Simulation summary

a mean-field microkinetic model on RPBE//rev-vdW-DF2 (worse than guessing on published processes) predicts that Co(CH$_2$CHCH$_2$)(CO)$_3$/SiH$_3$CH$_3$ thermal ALD of CoSi (Co(CH$_2$CHCH$_2$)(CO)$_3$ dosed first) on Co/Si-terminated CoSi(100) (doses: 10 Pa for 2 s then 100 Pa for 10 s, with 5 s purges) (remark: this model missed its lab check; growth from the precursor alone may be false; the model has no sink for the precursor's carbon, so any that stays limits growth; self-limited growth, off the film's composition; growth that counts as self-limited may still rise with the dose) has a net GPC (Co, 400 °C) of 0.25 atoms/nm² and a net GPC (Si, 400 °C) of 0.50 atoms/nm².

a mean-field microkinetic model on RPBE//rev-vdW-DF2 (worse than guessing on published processes) predicts that the thermal ALD cycle Co$_2$(CO)$_8$ → purge → SiH$_3$N(CH$_3$)$_2$ → purge for CoSi$_2$ on the Si-terminated (111) surface of CoSi$_2$ (doses: 10 Pa for 2 s then 100 Pa for 10 s, with 5 s purges) (remark: this model missed its lab check; growth from the precursor alone may be false; the model has no sink for the precursor's carbon, so any that stays limits growth; saturation is unsure, as dense layers rebuild the surface; no growth of CoSi2, with solid SiC favoured; that may be false, as this functional puts deposition too far uphill) has a net GPC (Co, 100 °C) of 0.00 atoms/nm², a net GPC (Si, 100 °C) of 0.00 atoms/nm², a net GPC (Co, 200 °C) of 0.00 atoms/nm² and a net GPC (Si, 200 °C) of 0.00 atoms/nm².